Formula	Space group	Theory	ΔHf [eV atom⁻¹]
RbMgSn intermetallic	C2/m, no. 12	DFT-r2SCAN	-0.26
quadruple perovskite DyCu3Mn4O12	-	r²SCAN+U	-1.87